Computed values

Task: estimate the r2SCAN+rVV10 result for an O atom (bonded to C, and to Ir of the surface) of intact adsorbed acetic acid on Ir(111), with a quarter layer of O in fcc hollows (2×2) (coverage 0.98 per nm²) (remark: at best metastable, as a reacted form is lower).
Answer: bond length O-C 1.24 Å, bond length O-Ir (to the surface) 2.12 Å and height above the adsorbate-free surface's top heavy atom 0.9 Å